Calculated properties

Crystal & Space group & System & Theory & Remark & Result \\
\hline
ScCu₉Al₂ & C2/m & Oᵢ× defect, 36-atom simulation cell & r2SCAN & - & density of states within about 0.4 eV of the Fermi level 0.373 states/eV per atom \\
LaCoC & P4₂/mmc & - & rMGGAC & - & density of states within about 0.4 eV of the Fermi level 0.677 states/eV per atom \\
La₈Rh₅Co & I4̄ & - & r2SCAN & - & density of states within about 0.4 eV of the Fermi level 0.575 states/eV per atom \\
Sr₃Ag₁₁ & C2/m & - & HISS & - & density of states within about 0.4 eV of the Fermi level 0.284 states/eV per atom \\
Pd₅Si & Cmcm & V_Si× defect, 36-atom simulation cell & TM & - & density of states within about 0.4 eV of the Fermi level 0.805 states/eV per atom \\
hR24-WB3 & R-3m & Al substituting for B, 1 in 24 & HSE06 & - & density of states within about 0.4 eV of the Fermi level 0.085 states/eV per atom \\
Mo2RhCo & P4/mmm & Nb substituting for Mo, 1 in 16 & r²SCAN+rVV10 & - & density of states within about 0.4 eV of the Fermi level 0.656 states/eV per atom \\
Pd₃Ag₂Al & C2/m & V_Ag× defect (site 3 of 3), 36-atom simulation cell & TM & - & density of states within about 0.4 eV of the Fermi level 0.278 states/eV per atom \\
Mg3Gd & Fm-3m & neutral Mg-on-Gd antisite, 32-atom cell & MS0 & not the ground state; doubtful & density of states within about 0.4 eV of the Fermi level 0.460 states/eV per atom; spin polarisation near the Fermi level -2.29 %; net spin moment of the cell 36.9 μB; largest spin moment on one atom 7.268 μB \\
Sr₂Pd₄ZnSi₃ & P4̄m2 & Ga_Si defect (5-fold site), with 6.67% gallium & r2SCAN & - & density of states within about 0.4 eV of the Fermi level 0.474 states/eV per atom \\
Sc₃Hf₃MnSe₂ & P6̄2m & - & rVV10 & - & density of states within about 0.4 eV of the Fermi level 1.010 states/eV per atom; highest zone-centre vibration of the computed cell 227.1 cm⁻¹ \\
post-perovskite calcium iridate & - & - & r²SCAN-L & - & density of states within about 0.4 eV of the Fermi level 0.544 states/eV per atom \\
Hf2AgZn2 & P4/mbm & - & HSE06 & - & density of states within about 0.4 eV of the Fermi level 0.446 states/eV per atom \\
InGaSn2 & P4/mmm & Zn substituting for Ga, 1 in 8 & LDA & doubtful: the cells may differ in a second way, such as a distortion that only some of them made, so their differences needn't come from the stated change & density of states within about 0.4 eV of the Fermi level 0.454 states/eV per atom \\
La₃Pd₂NiSn₃ & P31m & Sb_Sn defect, sublattice concentration 1/9 & N12 & - & density of states within about 0.4 eV of the Fermi level 0.528 states/eV per atom \\
Ti₂InS & R3̄m & - & r2SCAN & - & density of states within about 0.4 eV of the Fermi level 0.805 states/eV per atom \\
NiHg4 & Im-3m & neutral Hg-on-Ni antisite, 25-atom cell & BEEF-vdW & - & density of states within about 0.4 eV of the Fermi level 0.310 states/eV per atom \\
Ti₅TaIr₂ & P4̄m2 & - & PBEsol & - & density of states within about 0.4 eV of the Fermi level 1.156 states/eV per atom \\
ZrPd2Au & I4/mmm & Ag substituting for Pd, 1 in 16 & HSE06 & - & density of states within about 0.4 eV of the Fermi level 0.273 states/eV per atom \\
Ta₃ZnC₂ & P6₃/mmc & B_C defect, sublattice concentration 1/16 & HSE06 & - & density of states within about 0.4 eV of the Fermi level 0.291 states/eV per atom \\
V₅MnSi₂ & P4̄m2 & - & HSE06 & doubtful: the average over energy may be far from the value at the Fermi level itself, and can even change the other way & density of states within about 0.4 eV of the Fermi level 0.425 states/eV per atom \\
In4S3Se2Te & Cm & - & HSE06+D3(BJ) & - & density of states within about 0.4 eV of the Fermi level 0.032 states/eV per atom \\
Ba₂Au₃Sn₄As & P4̄m2 & - & r²SCAN-L & - & density of states within about 0.4 eV of the Fermi level 0.405 states/eV per atom \\
TaVPt₁₄ & P4/mmm & v_Pt× defect (site 2 of 5), 32-atom simulation cell & PBEsol & - & density of states within about 0.4 eV of the Fermi level 0.967 states/eV per atom \\